Formula & Space group & Case & Theory & Remark & Result \\
\hline
gaseous BH(OiPr) & - & name: hydrido(isopropoxo)boron & binary-encounter-Bethe (BEB) theory on Hartree-Fock orbitals with an ωB97M-V threshold & not checked against measurements & electron-impact ionization rate coefficient (Maxwellian electrons, kT = 2 eV) 3.8e-16 m³/s; electron-impact ionization rate coefficient (Maxwellian electrons, kT = 3 eV) 2.3e-15 m³/s; electron-impact ionization rate coefficient (Maxwellian electrons, kT = 5 eV) 1.4e-14 m³/s; electron-impact ionization rate coefficient (Maxwellian electrons, kT = 10 eV) 7.2e-14 m³/s \\
gas-phase abstraction Ru(EtCp)2 + H → Ru(cyclo[C(CHCH3)CHCHCHCH])(EtCp) + H2 & - & - & PW6B95-D3(BJ)//ωB97X-D3(BJ) & the same calculation in ωB97M-V missed its lab check on activation energies & activation enthalpy at 298 K (from separated reactants, doublet path) 11.4 kJ/mol \\
dissociative electron attachment to gas-phase CuH producing Cu⁻ and H & - & - & B2GP-PLYP-D3(BJ)//ωB97X-D3(BJ) & not checked against measurements & thermochemical threshold energy at 0 K 1.53 eV \\
wurtzite AlN & P63mc & interstitial C, charge -2 & HSE06 hybrid DFT & from a small supercell, whose images affect the defect strongly & distance from C to Al (the 4th nearest Al) 2.01 Å; stretching force constant between C and Al (the 4th nearest Al) 6.1 eV/Å² \\
short-circuited Pt/BaTiO₃/Pt heterostructure (tetragonal P4mm film, all layers (001)-oriented) & - & 17 cation planes thick, ending in TiO2, at -2% biaxial strain, fcc Pt strained to fit the film, abrupt single-domain model, planes counted from the interface that the polarization points away from & r2SCAN+rVV10 & not checked against measurements & out-of-plane polar cation-anion offset in cation plane 7 0.17 Å; out-of-plane polar cation-anion offset in cation plane 8 0.16 Å; out-of-plane polar cation-anion offset in cation plane 9 0.17 Å; out-of-plane polar cation-anion offset in cation plane 10 0.16 Å; out-of-plane polar cation-anion offset in cation plane 11 0.17 Å; out-of-plane polar cation-anion offset in cation plane 12 0.16 Å \\
Ge(100)-(2×1):H,OH (one of each per dimer, OH at the same end of every dimer in a row) & - & band of the skeletal bend at Mo bonded to Cl and three O (the higher in wavenumber of 2 such; one mode per cell) at the reacting site after the step O-H* + MoO2Cl2 → O-MoO2Cl* + HCl, cell area 1.3 nm² & r2SCAN+rVV10 & not checked against measurements; this method's intensities are noisy on Si and Ge, and weak ones by twofold or more; the product may have lower forms & infrared intensity (per cell, field normal to the surface) 2.9 km/mol \\
amorphous InGaZnO₄ generated with a cooling rate of 270 K/ps & - & O atom (bonded to 2 Ga and 1 Zn; to 2 Ga and 2 Zn without the defect; 3.54 Å from the defect) at an O vacancy (charge +2; the missing O was bonded to 1 In and 2 Zn; nearest metals Zn at 2.6 Å, Zn at 2.7 Å, In at 3.1 Å, Zn at 3.5 Å and Ga at 3.6 Å) & LAK on r2SCAN geometries & such values missed their lab check; a learned potential made the glass; includes a lasting rearrangement of the glass & quadrupole coupling C_Q of ¹⁷O 4.42 MHz \\
m-hafnium dioxide & - & C-Mg pair (CO–MgHf), charge +2, at a 3-fold site of O, C1 symmetry, local vibrational mode: the 2nd highest of 3, mainly a stretch of O-C & RPBE at r2SCAN's lattice & its lab check passed, but had no case like this & harmonic wavenumber 1068 cm-1 \\
clean W(110) surface & - & C atom (bonded to H and 2 C, and to W of the surface; C-C 1.45 to 1.46 Å, C-surface W 2.19 Å; one of 2 alike) of intact adsorbed pyridine, coverage 0.88 × 10¹⁴ cm⁻² & PBEsol ΔSCF on r2SCAN+rVV10 geometries & its lab check passed, but had no case like this & core-level C 1s binding energy (from the Fermi level, calibrated to one measured line) 284.09 eV \\
gas-phase dissociative ionization e⁻ + Mo(iPrCp)H2 → Mo(iPrCp)H⁺ + H + 2 e⁻ & - & - & ωB97M-V//ωB97X-D3(BJ) & not checked against measurements; a ground state's spin is unsure & thermochemical threshold energy at 0 K 8.90 eV \\
reaction Rh(CH2CHCH2)(CO)2(g) + Al(CH3)3(g) + 4/3 H2(g) → RhAl(s) + 11/9 CH3CHCH2(g) + 2 CO(g) + 7/3 CH4(g) & - & - & CCSD(T) with measured sublimation enthalpies and rev-vdW-DF2's formation energy of the solid & - & reaction enthalpy at 298 K -3.38 eV \\
CH₃CH₂CH₂C(ads) → CH₃CH₂CHC(ads) + H(ads) on Al-terminated RuAl(100) & - & - & optB88-vdW//rev-vdW-DF2 & not checked against measurements & reaction energy (each species adsorbed separately) 0.05 eV \\
C(CH₂)CCHCHCH ring adsorbed on Pt(111) & - & - & RPBE//rev-vdW-DF2 & the same calculation in rev-vdW-DF2 missed its lab check & formation energy (against CH4(g) and H2(g)) 8.14 eV \\
monolayer H-terminated Si(111) (one H per top Si atom) after uptake of a further 1.7 H atoms per nm² & - & removal of one surface atom as SiH(g), 1.15 nm² surface cell & HSE06//r2SCAN+rVV10 & not checked against measurements; a rebuilt layer, which a real surface needn't reach; an upper bound & removal energy (at the easiest site found, with any ligands taken from the surface) 6.95 eV \\
4H-carborundum & - & H-for-C substitution (HC), 4H polytype, H displaced from the quasi-cubic C site, q = +1 & r2SCAN meta-GGA & - & on-site force constant of H (softest direction) 2.4 eV/Å²; on-site force constant of H (intermediate direction) 3.1 eV/Å²; on-site force constant of H (stiffest direction) 11.3 eV/Å² \\
cobalt disilicide & Fm3̄m & Mo-for-Si substitution (MoSi) & r2SCAN + defect scattering theory & not checked against measurements & residual resistivity in the dilute limit 13.9 μΩ cm per at.% \\
zinc-blende gallium(III) phosphide & F4̄3m & interstitial Zn (Znᵢ), q = +2, without phonon-carrier scattering & r2SCAN + T-matrix and Boltzmann transport & this method missed its lab check on dopants that give free carriers; the defect's scattering is probably a little low & threshold defect concentration (lowering the lattice thermal conductivity at 300 K by 10%) 2.3e+18 cm⁻³; threshold defect concentration (lowering the lattice thermal conductivity at 300 K by 50%) 4.1e+19 cm⁻³ \\
gas-phase dissociative ionization e⁻ + LaCl2(SMe) → LaCl2⁺ + SMe + 2 e⁻ & - & - & ωB97M-V//ωB97X-D3(BJ) & not checked against measurements & thermochemical threshold energy at 0 K 9.65 eV \\
GaN(101̄0) with coadsorbed OH (one on each surface Ga) and H (one on each surface N) & - & etch step *Ga + *OH + HF(g) + H2O(g) → *Ga-F + H2O(g) + H2O(g) (HF turning OH into H2O, with H2O as the proton's relay), 0.99 nm² surface cell & RPBE//r2SCAN+rVV10 & not checked against measurements & co-adsorption energy of both molecules before reaction (negative if bound) -0.57 eV; reaction energy (from the separated reactants to the separated products) -0.33 eV; reaction energy (from the separated reactants to the separated products, at the best site found) -0.33 eV; reaction energy (from the separated reactants to the adsorbed products, before desorption) -0.40 eV; desorption energy of both gaseous products 0.07 eV \\
MoO2Cl2 adsorbed on bare Co(0001) & - & coverage 1.19 per nm², intact & r2SCAN+rVV10 & this method missed its lab check; partly dissociated, with a bond stretched by over 18%; at best metastable, as a reacted form is lower in r2SCAN+rVV10 & adsorption energy (negative if bound) -2.76 eV \\
polar orthorhombic (Pca21) HfO₂ with Cd on 6.25% of the cation sites and compensating vacancies on 3.12% of the O sites & - & no applied stress, one quasirandom Hf₃₀Cd₂O₆₂ supercell, single-domain homogeneous reversal by way of the T phase (P4_2/nmc) & DFT (PBEsol) & the same calculation in r2SCAN+rVV10 missed its lab check; the tetragonal structure is distorted; real films switch at far lower fields & intrinsic coercive field from the path's steepest slope (forward) 16.3 MV/cm; intrinsic coercive field from the path's steepest slope (backward) 11.7 MV/cm \\
the 180° domain wall on (010) in polar orthorhombic (Pca21) Hf0.944Si0.056O2 & - & with the tetragonal pattern kept and the polar layers in register, one random arrangement of 216 sites & r2SCAN on r2SCAN+rVV10 geometries & not checked against measurements; the walls aren't all flat; a lower form on the path isn't counted & wall energy 120 mJ/m²; mean barrier for the wall to move one step, held flat (with oxygen staying in its cation tetrahedron) 58 mJ/m² \\
cyclic fragment cyclo[CH(SiI)CHCHCHCH] on the Si-terminated IrSi(011) slab (cell axes b < a < c) & - & - & rev-vdW-DF2 & - & longest C-C bond length within the adsorbate 1.56 Å \\
amorphous phase of In-Ga-Zn-O with 3:1:2 cation stoichiometry & - & O atom (neighbours Zn at 1.97 Å (which has 4 O), In at 2.10 Å (6 O), In at 2.16 Å (5 O), In at 2.31 Å (5 O)), non-defective cell, melt-quench realization 1, spectrum broadened by 1 eV, photon energies calibrated using the experimental ZnO peak & LAK with a full core hole on r2SCAN geometries & such values missed their lab check; a learned potential made the glass & onset of the O K-edge absorption (where the cross-section reaches 0.25 Mb) 531.60 eV; centroid of the O K-edge absorption (over 528 to 548 eV) 538.45 eV; peak energy of the O K-edge absorption (1st of 3 peaks) 533.0 eV; peak energy of the O K-edge absorption (2nd of 3 peaks) 535.7 eV; peak energy of the O K-edge absorption (3rd of 3 peaks) 539.8 eV \\